First-principles data

r2SCAN+SOC predicts that Cl2I2InNaRb2 (P2/m, monoclinic) (remark: doubtful: the cell and its end members may not have kept one structure) has an excess enthalpy over a mechanical mixture of P2/m Rb2NaInI4 and P2/m Rb2NaInCl4 of 40.78 meV atom⁻¹.